Computed values

When a (001) slab of ZrB₁₂ (Fm-3m) (7.4 Å thick) is calculated with LDA, the DOS within ~0.2 eV of EF is 0.248 states/eV per atom.
We ran GAM on Pd₃CuZn (Cmcm) (remark: doubtful) and found that its DOS within ~0.2 eV of EF is 0.373 states/eV per atom.
We ran HSE06 on a (001) slab of CaMgPd (Pnma) (12.6 Å thick) and found that its DOS within ~0.2 eV of EF is 0.366 states/eV per atom.
When a (100) film of Pt5Ag6 (about 9 Å thick ({211} on the underlying cubic axes), with Ni for the outermost Pt) is calculated with HSE03, the DOS within ~0.2 eV of EF is 0.305 states/eV per atom, the spin polarization near EF is -0.27 % and the largest local spin magnetic moment μ_spin is 1.022 Bohr magnetons.